Calculated properties

Q: What does DFT (r2SCAN) give for a dilute Tc solute in ordered TiGe0.5Si0.5 (space group P21/m)?
A: The solution energy of Tc is 0.13 eV, the enthalpy of dissolution per Tc atom at saturation is 1.23 eV and the change in crystal volume on incorporating a single technetium impurity is -2.9 Å³.